[HSE06] pentavanadium octasulfide (space group C2/m): calculated least direct gap = 1.10 eV
[r²SCAN] MnFe(111) surface (space group Pmmn): surface energy = 2.16 J/m2
[r2SCAN+rVV10] Mn2VTe5 (space group P-1): magnetic moment = 1.14 μB/atom
[r²SCAN] Sc2VCr2Ge4 (space group Pnma): formation energy = -0.54 eV/atom
[r2SCAN+rVV10] TiTa2O7 (space group C2/c), no spin: formation energy = -3.19 eV/atom
[r2SCAN+rVV10] WS4 (space group P-1): density = 5.12 g/cm³, energy above competing phases = 135 meV/atom, cohesive energy = 4.56 eV/atom
[PBEsol+DMFT at 600 K with a fixed double counting] Ti2MnAl (space group F-43m), double counting: fixed, bands: pbesol, kelvin: 600: magnetic ions' share of the states at the poorer edge of the gap by DMFT, taken as 0 if there is no gap or a wide band sets it = 0.00 %
[r²SCAN] KTi(CN2)2 (space group P-3m1): volume = 13.0 Å³/atom
[r2SCAN+rVV10] SiONH (space group P-62c): density = 2.00 g/cm³, energy above competing phases = 33 meV/atom, cohesive energy = 5.33 eV/atom
[r2SCAN+U] SrCoO2F (space group P21/c): formation energy = -2.51 eV/atom
[r²SCAN] Y6MnTe2 (space group P-62m): largest atomic moment = 3.65 μB, magnetisation = 0.03 T, size of the spin polarisation at Fermi level = 19 %, lead of parallel spins over the best other order = 43 meV per magnetic atom
[r²SCAN] In2HfTi2Mo4S14 (space group P21) (remark: the magnetic order is undecided): largest atomic moment = 0.63 μB, magnetisation = 0.00 T, size of the spin polarisation at Fermi level = 0.00 %, lead of parallel spins over the best other order = -2 meV per magnetic atom
[r²SCAN] SrMoFe (space group P4/nmm) (remark: the magnetic order is undecided): largest atomic moment = 2.96 μB, magnetisation = 0.40 T, size of the spin polarisation at Fermi level = 26 %, lead of parallel spins over the best other order = 3 meV per magnetic atom
[r2SCAN+DMFT at 600 K with a fixed double counting, paramagnetic] TaNb2C3 (space group C2/m): paramagnet's gap by DMFT = 0.0 eV, mass enhancement by DMFT = 1.04, electronic heat capacity coefficient γ by DMFT, per formula unit = 4.2 mJ/(mol K²), largest instantaneous local moment along one axis by DMFT = 1.64 μB, paramagnet's largest lasting local moment along one axis by DMFT = 0.08 μB
[r2SCAN+rVV10] AgZn3ScSe5 (space group R3m): volume = 22.4 Å³/atom
[r²SCAN] YGeO3 (space group Cc): magnetic moment = 0.00 μB/atom
[r2SCAN+U] VOF (space group P2/m): calculated band gap = 0.75 eV
[r²SCAN] LaGa3O3 (space group P-3): formation energy = -1.88 eV/atom
[HSE06+D3] ruthenium trioxide (space group P21/c): density = 5.60 g/cm³
[r²SCAN] Ba3MoOSe4 (space group C2/m) (remark: the magnetic order is undecided): magnetic moment = 0.00 μB/atom
[r2SCAN+DMFT at 600 K, paramagnetic] Ba2NbMoO6 (space group Fm-3m), double counting: following, kelvin: 600: paramagnet's gap by DMFT = 1.5 eV, paramagnet's largest lasting local moment along one axis by DMFT = 2.60 μB, largest instantaneous local moment along one axis by DMFT = 2.84 μB
[r2SCAN+rVV10] Bi3Sb5Te2Se7S3 (space group P21/m): volume = 29.7 Å³/atom
[r²SCAN] ZnIn2As2Te (space group Imm2): magnetic moment = 0.00 μB/atom
[r²SCAN] Ti2Co3CuGa2 (space group Pn-3m): magnetic moment = 0.00 μB/atom
[r²SCAN] Y2CoTi2N5 (space group C2/m) (remark: the magnetic order is undecided): largest atomic moment = 1.73 μB, magnetisation = 0.21 T, size of the spin polarisation at Fermi level = 54 %, lead of parallel spins over the best other order = 0.0 meV per magnetic atom
[r2SCAN+DMFT at 600 K, paramagnetic] LaTiN2 (space group P4/nmm), double counting: following, bands: r2scan, kelvin: 600: paramagnet's gap by DMFT = 0.0 eV, mass enhancement by DMFT = 1.00, electronic heat capacity coefficient γ by DMFT, per formula unit = 2.3 mJ/(mol K²), paramagnet's largest lasting local moment along one axis by DMFT = 0.00 μB, largest instantaneous local moment along one axis by DMFT = 1.33 μB
[r²SCAN] MnNiAs (space group P-62m): magnetic moment = 0.00 μB/atom
[r²SCAN] InTi3N5 (space group P-1): volume = 16.0 Å³/atom
[r2SCAN+U] LiYCu2O4 (space group I4/mmm): largest atomic moment = 0.55 μB, magnetisation = 0.00 T
[r²SCAN] Ga3VO7(010) surface (space group C2): surface energy = 0.97 J/m2
[HSE06] palmierite-type Ba3Nb2O8 (space group R-3m): calculated band gap = 6.14 eV
[r2SCAN+rVV10] ZrNb2O7 (space group P21/c): formation energy = -3.18 eV/atom